PET-MAD-S 1.6 (machine-learned potential) gives orthorhombic PtPdBr$_8$ [Imm2, orthorhombic] a heat of formation of -0.4 eV/atom.

PBEsol predicts that vacancy-ordered double perovskite Rb2SeBr6 [Fm-3m] has a heat of formation of -1.1 eV/atom.

revTPSS predicts that trigonal TiTaWCo$_9$ [P3m1, trigonal] (remark: doubtful: it includes the strain energy of another functional's geometry) has a heat of formation of -0.2 eV/atom.

PBEsol predicts that L12 VRh$_3$ has a heat of formation of -0.4 eV/atom.

SCAN gives orthorhombic MgBi$_2$O$_5$ [Cmcm, orthorhombic] (remark: doubtful: it includes the strain energy of another functional's geometry) a heat of formation of -1.4 eV/atom.

r²SCAN predicts that monoclinic NaScZn$_4$P$_4$ [P2/m, monoclinic] has a heat of formation of -0.7 eV/atom.

PBEsol gives tetragonal MnPtBi [P4$_2$/mmc, tetragonal] a heat of formation of 0.1 eV/atom.

LDA predicts that cubic ordered Hf$_{0.5}$Zr$_{0.5}$H$_2$ [Fd$\bar{3}$m, cubic] (remark: doubtful: it includes the strain energy of another functional's geometry) has a heat of formation of -0.7 eV/atom.